First-principles data

Within transition-state theory on r²SCAN+rVV10, the reaction Ru(tmm)(CO)3 → Ru(tmm)(CO)2* + CO* (Ru(tmm)(CO)3 = tricarbonyl(trimethylenemethane)ruthenium) at a full inhibitor layer of acetic acid (bound by AcOH → C2H3O2* + ½ H2; 7.4 per nm²), less one molecule per cell, on W (110), bare (1.48 nm² cell, gas at 10 Pa) (remark: not checked against measurements; a lower path may exist; an unconfirmed saddle; the inhibitors move aside, over an unknown barrier; with estimated vibrations) is found to have an Arrhenius activation energy Ea with the adsorbed state as initial state, T = 250 °C of 2.09 eV, a log10 of the pre-exponential factor for the reaction from the adsorbed state in s⁻¹ at 250 °C of 10.4, a lg(k/s⁻¹) for the reaction starting from the adsorbed state, 250 °C of -9.7, a common logarithm of the rate coefficient for the reverse process (per second) at 250 °C of -9.3 and a log10 of the reactive sticking probability at 250 °C of -25.0.